| Formula | System | Method | Remark | Result |
|---|---|---|---|---|
| amorphous InGaZnO4 of low density (5.53 g/cm³) | Ga atom (bonded to 4 O at 1.82 to 1.90 Å) (the lower in coupling of 2 such), defect-free, quenched sample 7 | HSE06 on r2SCAN geometries | such values missed their lab check; a learned potential made the glass | ⁷¹Ga C_Q -19.2 MHz |
| unsupported (010) nanosheet comprising 6 cationic layers of antipolar Pbca-ZrO2 | indices referred to a 10.1 × 5.3 × 5.1 Å cell, in-plane lattice parameters optimized, as-cut areas used, clean surfaces | one-shot HSE06 on r2SCAN+rVV10 orbitals and geometries | not checked against measurements; the k-mesh can miss a band edge | VBM depth below the mean vacuum level of the two faces 8.89 eV; electron affinity χ (two-surface average) 4.04 eV; calculated band gap (counting any surface states) 4.86 eV |